DFT results

crystal & space group & case & theory & remark & ²⁹Si isotropic hyperfine coupling constant [MHz] & A$_{dip}$(²⁹Si) (A∥ = A$_{iso}$ + 2A_dip) [MHz] \\
\hline
diamond cubic Si & Fd-3m & Ga on Si's site next to interstitial Fe, charge +1, spin 2, about Cs symmetry, nucleus: Si with 3 Si at 2.35 to 2.37 Å, 1 Ga at 2.44 Å and 1 Fe at 2.81 Å, 2.81 Å from the atom with the most spin & HSE06 hybrid DFT & the isotropic part lacks core polarization & -9.02 & -0.89 \\
4H-SiC & P63mc & Cl on C's site next to a vacancy of Si, 4H polytype, charge +1, spin 1, on the hexagonal site of Si and the quasi-cubic site of C, about Cs symmetry, nucleus: Si with 4 C at 1.83 to 1.91 Å, 1.83 Å from the atom with the most spin, mean of 2 alike & DD-PBE0 on HSE06 geometries & the isotropic part lacks core polarization & 12.5 & -0.07 \\
α-quartz silica & P3$_{2}$21 & Pt dopant on a Si site, charge +1, spin 1/2, about C2 symmetry, nucleus: Si with 4 O at 1.60 to 1.62 Å, 5.63 Å from the atom with the most spin, mean of 2 alike & HSE06 hybrid DFT & the ground state is unsure; the isotropic part lacks core polarization & 0.63 & -0.15 \\
beta-Si3N4 & P63/m & C on N's site next to interstitial H, charge -1, spin 1/2, on the N site with 3 Si at a mean 1.74 Å, about Cs symmetry, nucleus: Si with 4 N at 1.73 to 1.84 Å, with the most spin, mean of 2 alike & r2SCAN on HSE06 geometries & this charge is never the stable one; the isotropic part lacks core polarization & -60.1 & -20.7 \\